Li2HfO3 (#15), Al at the Hf position
functional: r²SCAN with HSE06 band edges
remark: further charges may be stable
photoluminescence linewidth at 300 K for recombination of a conduction-band electron with the defect in charge state 0: 0.87 eV